Calculated properties

trigonal TaWN (P3m1, trigonal), neutral N_i center, cell size N_atoms = 27 by r²SCAN → largest atomic shift in the host crystal 0.167 angstrom
tetragonal BaSr2Sc2O6 (I4/mmm, tetragonal), neutral Sr_i center, cell size N_atoms = 33 by r²SCAN → largest atomic shift in the host crystal 0.628 angstrom
tetragonal Ca4BiTe2I (I4/mmm, tetragonal), neutral Li_i center, cell size N_atoms = 32 by GGA-PBEsol → largest atomic shift in the host crystal 0.277 angstrom
orthorhombic Y3GaSi3 (Imm2, orthorhombic), neutral v_Si center (7-fold site), cell size N_atoms = 35 by r²SCAN → largest atomic shift in the host crystal 0.265 angstrom
trigonal BaPdSbO6 (P312, trigonal), neutral H_i center, cell size N_atoms = 27 by r²SCAN → largest atomic shift in the host crystal 0.333 angstrom
LaBiAl2O6 (R3), neutral O vacancy (site 2 of 2), 40-atom cell by HSE → largest atomic shift in the host crystal 0.589 angstrom
tetragonal Au2AgZn (P4/mmm, tetragonal), neutral N_i center, cell size N_atoms = 32 by r²SCAN → largest atomic shift in the host crystal 0.596 angstrom
monoclinic RbAuI4O12 (C2, monoclinic), neutral O_i center, cell size N_atoms = 36 by r²SCAN → largest atomic shift in the host crystal 0.961 angstrom
VW3CN3 (P3m1), neutral N interstitial, 32-atom cell by r²SCAN → largest atomic shift in the host crystal 0.663 angstrom
monoclinic Sr2FeAs2O6 (C2/m, monoclinic), neutral O_i center, cell size N_atoms = 33 by GGA-PBEsol → largest atomic shift in the host crystal 0.520 angstrom
Na2Fe2OSe2 (I4/mmm), neutral Na vacancy, 35-atom cell by GGA-PBEsol → largest atomic shift in the host crystal 0.129 angstrom
orthorhombic HfRhAs (Pnma, orthorhombic), neutral B_i center, cell size N_atoms = 24 by r²SCAN → largest atomic shift in the host crystal 0.246 angstrom
cubic La4Ge3 (I-43d, cubic), neutral Ge_i center, cell size N_atoms = 28 by r²SCAN → largest atomic shift in the host crystal 0.627 angstrom
monoclinic Sc2GaAl5N8 (Cm, monoclinic), neutral Ga_i center, cell size N_atoms = 32 by r²SCAN → largest atomic shift in the host crystal 0.519 angstrom
HfNbIn (I4mm), neutral Hf-on-In antisite, 27-atom cell by r²SCAN → largest atomic shift in the host crystal 0.124 angstrom
monoclinic Ti4GaGe7 (C2, monoclinic), neutral v_Ge center (site 2 of 5), cell size N_atoms = 48 by r²SCAN → largest atomic shift in the host crystal 0.159 angstrom